r²SCAN+D4 predicts that monoclinic AgRhP2O7 (space group P21/c, no. 14) has a magnetic moment per atom of 0.00 μB per atom.
r²SCAN predicts that orthorhombic Mg2Ta2W3N8 (space group Cmcm, no. 63) has a magnetic moment per atom of 0.00 μB per atom.
r²SCAN predicts that monoclinic Hf3Mo9N16 (space group P2/m, no. 10) (remark: the magnetic order is undecided) has a magnetic moment per atom of 0.04 μB per atom.
r²SCAN predicts that Ba2YNbO6 (space group Fm-3m) has a magnetic moment per atom of 0.00 μB per atom.
r²SCAN+rVV10 gives Sr3GeI2 (space group C2/m) a magnetic moment per atom of 0.00 μB per atom.
r²SCAN+rVV10 gives triclinic Bi6Zr9Te16 (space group P-1, no. 2) a magnetic moment per atom of 0.00 μB per atom.
r²SCAN gives tetragonal ZrNiAsP (space group P4/nmm, no. 129) a magnetic moment per atom of 0.00 μB per atom.
r²SCAN predicts that AlSi12C12NH (space group P-3m1) has a magnetic moment per atom of 0.00 μB per atom.
r²SCAN+rVV10 predicts that rhombohedral Sb4Te2Se (space group R-3m, no. 166) has a magnetic moment per atom of 0.00 μB per atom.
r²SCAN+rVV10 predicts that orthorhombic HgBe2Te3 (space group Cmc21, no. 36) has a magnetic moment per atom of 0.00 μB per atom.
r²SCAN+rVV10 predicts that cubic Na3Fe3Te2O12 (space group Ia-3d, no. 230) (remark: the magnetic order is undecided) has a magnetic moment per atom of 0.00 μB per atom.
r²SCAN predicts that tetragonal Ba4Sc2Hf2O11 (space group I4/mmm, no. 139) has a magnetic moment per atom of 0.00 μB per atom.
r²SCAN gives rhombohedral MgHf2WC4 (space group R3m, no. 160) a magnetic moment per atom of 0.00 μB per atom.
r²SCAN predicts that triclinic Sr2Ru2O9 (space group P-1, no. 2) (remark: the magnetic order is undecided) has a magnetic moment per atom of 0.04 μB per atom.
r²SCAN+U predicts that monoclinic Co7IrAs16O48 (space group C2/m, no. 12) (remark: the magnetic order is undecided) has a magnetic moment per atom of 0.03 μB per atom.
r²SCAN predicts that Rb3Sc8S12 (space group C2/m) has a magnetic moment per atom of 0.00 μB per atom.
r²SCAN+rVV10 predicts that Ag4Hg3Sn2Se9 (space group P1) has a magnetic moment per atom of 0.00 μB per atom.
r²SCAN+rVV10 gives tetragonal BaPb4Bi5Cu5O10Se5 (space group P4/n, no. 85) a magnetic moment per atom of 0.00 μB per atom.
r²SCAN predicts that cubic Hg2Ni2O7 (space group Fd-3m, no. 227) has a magnetic moment per atom of 0.18 μB per atom.
r²SCAN predicts that cubic Laves phase SrIr2 has a magnetic moment per atom of 0.16 μB per atom.
GGA-PBEsol predicts that monoclinic Sc2Zr9MoN12 (space group C2/m, no. 12) has a magnetic moment per atom of 0.00 μB per atom.
r²SCAN+rVV10 predicts that tetragonal Cs6Ta3Ni3Zn4As10 (space group P-4m2, no. 115) has a magnetic moment per atom of 0.00 μB per atom.
r²SCAN predicts that orthorhombic RbCuThSeS2 (space group Cmcm, no. 63) has a magnetic moment per atom of 0.00 μB per atom.
r²SCAN predicts that orthorhombic Ti3Ga2Sn (space group Immm, no. 71) has a magnetic moment per atom of 0.00 μB per atom.